Q: What does r2SCAN+rVV10 give for a sheet of InSbSe [Cm] (2 layers) (remark: doubtful)?
A: The electron affinity is 3.74 eV.

Q: What does PBEsol give for the (11-20) surface of Al4AsSb3 [P3m1] (10.6 Å film)?
A: The electron affinity is 3.98 eV.

Task: estimate the HSE06 result for the (010) face of MoYN<sub>3</sub> [Pmc2<sub>1</sub>, No. 26] (11.8-Å-thick slab).
Answer: electron affinity 3.53 eV

Q: What does PBEsol give for the (11-20) face of OsCrTlO<sub>6</sub> [P312, No. 149] (10.2-Å-thick slab)?
A: The electron affinity is 5.62 eV.

Q: What does TASK give for the (010) face of Al<sub>2</sub>In<sub>3</sub>N<sub>2</sub>P<sub>3</sub> [Imm2, No. 44] (5.8-Å-thick slab)?
A: The electron affinity is 3.85 eV.

Q: What does HSE06 give for the (11-20) surface of GaAl4AsSb4 [R3m] (6.4 Å film)?
A: The electron affinity is 4.70 eV.

Task: estimate the HSE03+SOC result for a neutral Pt-on-S antisite (Pt<sub>S</sub>) (site 1 of 4) in a sheet of Pt<sub>3</sub>SnS<sub>8</sub> (36-site supercell) (remark: doubtful).
Answer: electron affinity 4.64 eV

Task: estimate the r2SCAN+rVV10 result for the (010) face of ordered In<sub>0.4</sub>Al<sub>0.6</sub>As [Cm, No. 8] (8.3-Å-thick slab).
Answer: electron affinity 4.01 eV

Task: estimate the r2SCAN result for the (11-20) face of rubidium hexafluorobromate(V) [R-3m, No. 166] (3.9-Å-thick slab).
Answer: electron affinity 4.51 eV

Q: What does HSE03+SOC give for the (010) surface of Cs2PbZn2S4 [C2/m] (6.1 Å film)?
A: The electron affinity is 1.29 eV.

Task: estimate the HSE06+D3 result for a 2D form of SnSr<sub>2</sub>I<sub>6</sub> [C2/m, No. 12] (2 layers thick).
Answer: electron affinity 3.45 eV

Task: estimate the LDA result for the (010) face of strontium sulfite [P2<sub>1</sub>/m, No. 11] (10.5-Å-thick slab).
Answer: electron affinity 2.08 eV

Q: What does PBEsol give for the (001) surface of Ga4SiO8 [C2/m] (22.6 Å film)?
A: The electron affinity is 5.48 eV.

Task: estimate the PBEsol+D3(BJ) result for the (110) surface of KAg3Te2 [C2/m] (13.0 Å film).
Answer: electron affinity 3.31 eV

Q: What does EV93 give for the (10-10) face of Al<sub>2</sub>GaAs<sub>3</sub> [P6<sub>3</sub>mc, No. 186] (3.5-Å-thick slab)?
A: The electron affinity is 2.86 eV.

Q: What does PBEsol give for the (11-20) face of CuBa<sub>2</sub>LiP<sub>2</sub> [P-6m2, No. 187] (10.7-Å-thick slab)?
A: The electron affinity is 2.38 eV.

Task: estimate the N12-SX result for the (11-20) face of ZnCd<sub>3</sub>S<sub>2</sub>Te<sub>2</sub> [P3m1, No. 156] (6.4-Å-thick slab).
Answer: electron affinity 3.32 eV

Task: estimate the HSE06 result for the (10-10) face of Pb<sub>2</sub>MgS<sub>3</sub> [P-3m1, No. 164] (13.8-Å-thick slab).
Answer: electron affinity 3.47 eV

Task: estimate the r2SCAN result for the (11-20) surface of BaSnO3 [R-3] (11.4 Å film).
Answer: electron affinity 2.67 eV
As measured, BaSnO3 (Pm-3m) has an electron affinity of 3.91 eV.

Q: What does r2SCAN give for the (11-20) face of Sn<sub>2</sub>Ge<sub>3</sub>SeTe<sub>4</sub> [R3m, No. 160] (8.5-Å-thick slab)?
A: The electron affinity is 4.03 eV.

Q: What does PBEsol give for a (001) film of CsNaZnS2 (about 8 Å thick (on the ordered crystal's own axes), with Te for the outermost S)?
A: The electron affinity is 2.91 eV.

Q: What does HISS+SOC give for the (101) face of alpha-thorium(IV) chloride (11.5-Å-thick slab)?
A: The electron affinity is 3.56 eV.

Q: What does r2SCAN give for the (10-11) face of Sr<sub>2</sub>CN<sub>2</sub>F<sub>2</sub> [P-3m1, No. 164] (9.6-Å-thick slab)?
A: The electron affinity is 0.86 eV.

Task: estimate the LAK result for the (110) face of aluminium niobate [C2/c, No. 15] (8.6-Å-thick slab).
Answer: electron affinity 3.78 eV

Q: What does vdW-DF-cx give for the (010) face of Al<sub>3</sub>InAs<sub>3</sub>Sb [Cm, No. 8] (10.4-Å-thick slab)?
A: The electron affinity is 4.40 eV.

Q: What does PBEsol give for the (110) face of LaCN<sub>2</sub>F [P2<sub>1</sub>/m, No. 11] (12.6-Å-thick slab)?
A: The electron affinity is 2.57 eV.

Q: What does HSE03 give for the (11-20) surface of RbAlPH [P63mc] (4.0 Å film)?
A: The electron affinity is 1.17 eV.

Task: estimate the r2SCAN+D3(BJ)-ATM result for the (101) face of RuK<sub>2</sub>Cl<sub>4</sub>Br<sub>2</sub> [I4/mmm, No. 139] (11.4-Å-thick slab).
Answer: electron affinity 5.60 eV

Task: estimate the BEEF-vdW result for the (100) face of Al<sub>2</sub>Ga<sub>3</sub>InP<sub>6</sub> [C2, No. 5] (17.6-Å-thick slab).
Answer: electron affinity 4.42 eV

Q: What does r2SCAN give for the (001) face of cotunnite lead(II) chloride (5.0-Å-thick slab)?
A: The electron affinity is 4.73 eV.

Q: What does HISS give for a sheet of PdCl2?
A: The electron affinity is 4.91 eV.

Task: estimate the PBEsol result for the (001) face of caesium borohydride [F-43m, No. 216] (14.4-Å-thick slab).
Answer: electron affinity 1.06 eV